Simulation summary

r2SCAN meta-GGA predicts that ordered Sn$_{0.25}$Si$_{0.75}$ (#115) (at 2 GPa) has a V/N of 22.8 A^3/atom. DFT (PBEsol) gives RbK2Br3 (P-3m1, trigonal) a formation enthalpy of -1.85 eV/atom.